Computed values

## Al6Nb4RhRu [P-3m1, trigonal]
GGA-PBEsol results
bulk modulus B: 176 GPa